Relaxed structures from a DFT study of the aqueous equilibrium [Ni(C6H4O2)(H2O)4] + C6H4O2²⁻ ⇌ [Ni(C6H4O2)2(H2O)2]²⁻ + 2 H2O; ligand, in any protonation state: catecholate

They can include metastable forms and fragments. Learned potentials proposed many of the starting structures.

A dissolved species with 12 outer waters (12 C, 32 H, 1 Ni and 16 O atoms, charge -2, singlet), relaxed in B3LYP-D4 in a continuum of water:
61
pbc="F F F"
Ni 0.105 -0.2 0.038
O 0.175 1.669 0.281
C -0.96 2.252 -0.176
C -1.212 3.625 -0.108
C -2.426 4.129 -0.606
C -3.374 3.266 -1.163
C -3.123 1.885 -1.234
C -1.917 1.382 -0.74
O -1.571 0.073 -0.773
H -0.463 4.288 0.332
H -2.625 5.203 -0.553
H -4.318 3.662 -1.547
H -3.854 1.201 -1.67
O 1.808 -0.49 0.802
C 2.114 -1.811 0.784
C 3.319 -2.34 1.255
C 3.538 -3.726 1.193
C 2.559 -4.574 0.667
C 1.346 -4.047 0.194
C 1.126 -2.668 0.25
O -0.014 -2.068 -0.167
H 4.078 -1.669 1.664
H 4.482 -4.138 1.56
H 2.732 -5.652 0.622
H 0.571 -4.697 -0.219
O 2.343 3.021 -0.66
H 3.047 2.342 -0.539
H 1.531 2.536 -0.363
O -1.314 -0.757 -3.376
H -1.323 -1.719 -3.182
H -1.36 -0.376 -2.465
O 2.657 4.13 1.88
H 2.578 3.861 0.933
H 1.9 3.659 2.304
O 0.606 2.503 2.841
H 1.207 1.797 3.175
H 0.407 2.195 1.921
O 2.437 0.459 3.3
H 3.237 1.002 3.136
H 2.199 0.108 2.406
O -1.51 -3.276 -2.104
H -0.887 -2.903 -1.43
H -2.372 -2.959 -1.767
O 4.493 2.218 2.515
H 5.293 2.548 2.951
H 3.918 3.01 2.343
O 4.033 0.931 0.05
H 4.336 1.325 0.895
H 3.23 0.411 0.303
O -5.589 -1.228 -2.278
H -4.9 -1.49 -1.618
H -6.021 -2.057 -2.532
O -3.505 -1.782 -0.64
H -2.826 -1.058 -0.708
H -3.243 -2.263 0.173
O -2.042 -2.897 1.472
H -1.286 -2.607 0.901
H -1.982 -3.864 1.489
O -3.898 -0.298 -4.355
H -4.496 -0.621 -3.646
H -2.99 -0.458 -4.008

A dissolved species with 12 outer waters (12 C, 32 H, 1 Ni and 16 O atoms, charge -2, singlet), relaxed in B3LYP-D4 in a continuum of water:
61
pbc="F F F"
Ni 0.258 0.382 0.413
O -0.248 2.002 1.232
C -1.343 2.522 0.627
C -1.944 3.726 1.005
C -3.078 4.18 0.31
C -3.603 3.434 -0.75
C -3.002 2.223 -1.131
C -1.875 1.769 -0.44
O -1.226 0.613 -0.73
H -1.524 4.3 1.835
H -3.548 5.122 0.604
H -4.484 3.791 -1.289
H -3.401 1.631 -1.958
O 1.736 0.141 1.568
C 2.391 -1.008 1.264
C 3.518 -1.467 1.95
C 4.122 -2.675 1.561
C 3.599 -3.413 0.496
C 2.467 -2.954 -0.197
C 1.866 -1.752 0.186
O 0.774 -1.227 -0.422
H 3.918 -0.883 2.782
H 5.004 -3.033 2.098
H 4.069 -4.354 0.196
H 2.049 -3.522 -1.032
O -0.711 0.62 -3.418
H 0.029 -0.028 -3.471
H -0.884 0.662 -2.445
O 1.627 3.966 1.507
H 0.939 3.268 1.368
H 2.44 3.432 1.654
O -2.741 -1.252 -3.778
H -2.061 -0.536 -3.757
H -3.04 -1.297 -2.843
O -1.3 -5.703 -4.756
H -1.188 -4.844 -4.277
H -2.181 -6.013 -4.5
O 3.616 2.069 1.882
H 2.92 1.368 1.786
H 3.912 2 2.801
O 1.17 -1.402 -3.136
H 0.551 -2.131 -3.361
H 1.059 -1.306 -2.158
O -1.073 -3.207 -0.728
H -0.392 -2.5 -0.593
H -1.913 -2.699 -0.716
O 1.34 0.097 4.253
H 1.494 0.137 3.273
H 2.143 0.472 4.644
O -0.698 1.952 3.923
H -0.573 1.957 2.941
H -0.021 1.301 4.215
O -3.079 -1.312 -0.989
H -3.843 -1.066 -0.448
H -2.4 -0.596 -0.846
O -0.892 -3.318 -3.473
H -1.578 -2.639 -3.685
H -0.944 -3.39 -2.485
O 0.621 4.431 4.09
H 1.035 4.374 3.198
H 0.122 3.585 4.148
